First-principles data

TaCrGe(10-10) (P-62m, No. 189) (11.6-Å-thick slab) was studied in HSE06 (remark: doubtful), where its E_vac − E_F equals 4.26 eV. ordered Zr₀.₅Ti₀.₅O₂(100) (P-42₁m, No. 113) (4.7-Å-thick slab) was studied in HSE06, where its electron affinity (EA) equals 3.58 eV. Within SevenNet-l3i5 (machine-learned potential), the point defect V_{Ta}× (next to 12 Co, 2 Nb and 2 Ta) in TiTa₂NbCo₈ (Pmm2, No. 25) (24-atom supercell, elemental reference states) is found to have a formation energy of 2.50 eV. Within LDA, CaYS₂(11-20) (P6₃/mmc, No. 194) (9.7-Å-thick slab) is found to have a DOS near E_F (about ±0.2 eV) of 0.578 states/eV per atom. Within rev-vdW-DF2, the point defect V_{Zr}× (6-fold site) in Zr₃C₂ (R-3m, No. 166) (in the carbon-rich limit, using a cell of 35 atoms) (remark: doubtful: it includes the strain energy of another functional's geometry) is found to have a formation energy of 6.10 eV. Within SCAN+rVV10, the point defect Se_{Te}× (next to 4 Cd) in Cd₅HgSe₄Te₂ (Cm, No. 8) (36-atom supercell, elemental reference states) (remark: doubtful: it includes the strain energy of another functional's geometry) is found to have a formation energy of -0.44 eV. Within r2SCAN, a film, in (110) orientation, of Pt₂Ag₃ (film thickness ~9 Å, {210}-oriented with respect to the parent cubic axes, Cu in place of the outermost Ag) is found to have a DOS near E_F (about ±0.2 eV) of 0.551 states/eV per atom. Within r²SCAN+rVV10, BaScAgS₂Se(110) (Cmcm, No. 63) (7.7-Å-thick slab) is found to have an electron affinity (EA) of 2.63 eV. Within LDA, an atomically thin sheet of Hf₃S₃Se₂Te is found to have a VBM depth below vacuum of 5.67 eV. Within HISS, LuB2C (Pbam) is found to have a DOS near E_F (about ±0.4 eV) of 0.134 states/eV per atom. Within optPBE-vdW, YNi3AlB (P6/mmm) is found to have a DOS near E_F (about ±0.4 eV) of 0.615 states/eV per atom. Within PBEsol+DMFT, a neutral Ag-on-Cr antisite in CrAg7 (Fm-3m) (32-atom cell) is found to have a maximum long-time d-shell magnetic moment in the paramagnetic phase of 4.617 μ_B and a max. instantaneous d moment of 4.661 μ_B. Within r²SCAN+rVV10, V₃CrRh₂₀ (Fmm2, No. 42) is found to have an E_f of -0.20 eV/atom. Within r2SCAN, a film, in (100) orientation, of VRhAs (t ≈ 12 Å, outermost As atoms replaced with P) (remark: doubtful) is found to have an E_vac − E_F of 3.77 eV. MnFe₂Ga (Fm-3m, No. 225) was studied in PBEsol+DMFT (remark: not the ground state), where its maximum long-time d-shell magnetic moment in the paramagnetic phase equals 2.480 μ_B and its max. instantaneous d moment equals 2.892 μ_B. LiUN₂ (I4₁/amd, No. 141) was studied in N12-SX, where its largest single-site spin moment (m_max) equals 1.023 μ_B. P substituting for Sb in BaMg2SbBi (P3m1) (1 in 9) was studied in HSE06, where its substitution energy equals -0.01 eV. Ca₂Bi₂Te₃SeBr₂ (Cm, No. 8) was studied in HSE06 (remark: doubtful: it includes the strain energy of another functional's geometry), where its E_mix (ref. CaBiSe₂Br and CaBiTe₂Br, both C2/m) equals 0.519 meV atom⁻¹. Within HSE06, SnGe₂Si₃N₈ (Cc, No. 9) (remark: doubtful) is found to have a hole eff. mass (directional harmonic avg.) of 1.312 m₀. Ti₄Mo (P2₁/m, No. 11) was studied in r2SCAN, where its E_f equals 0.01 eV/atom. The (010) surface of TaNiGe (Pnma) (5.6 Å film) was studied in SG4, where its DOS near E_F (about ±0.2 eV) equals 0.758 states/eV per atom. The point defect V_{Se}× (site 2 of 2) in Ga₆Te₃Se₂S (Cm, No. 8) (36-atom supercell, elemental reference states) was studied in SevenNet-0+D3(BJ) (machine-learned potential), where its formation energy equals 2.50 eV. Within r2SCAN, a neutral Ga-on-Sb antisite (site 4 of 7) in In3Ga2Al2Sb7 (Cm) (42-atom cell) is found to have an avg. 1NN radial relaxation around the defect (+ outward, − inward) of -0.184 angstrom and a maximum displacement of a host atom from its unrelaxed position of 0.282 angstrom. The point defect Si_{As} in RaCd₂As₂ (P-3m1, No. 164) (Si doping level: 16.7%) was studied in TASK, where its computed largest eigenvalue gap in the neighborhood of the Fermi level equals 0.844 eV and its computed energy of the lowest unoccupied state relative to the highest occupied state equals 0.000 eV.